DFT results

According to DFT-r2SCAN, Ru2Ba2Ge2N (C2/m) has an absorption cross section per particle volume (C_abs/V) for a small sphere immersed in water, 400 to 700 nm of 16 μm²/μm³ and an absorption cross section per particle volume (C_abs/V) for a small sphere immersed in water, 700 to 1350 nm of 7.9 μm²/μm³.

At the DFT-r2SCAN level, CuIrCa2N (P4/mmm) shows an absorption cross section per particle volume (C_abs/V) for a small sphere immersed in water, 400 to 700 nm of 23 μm²/μm³ and an absorption cross section per particle volume (C_abs/V) for a small sphere immersed in water, 700 to 1350 nm of 6.2 μm²/μm³.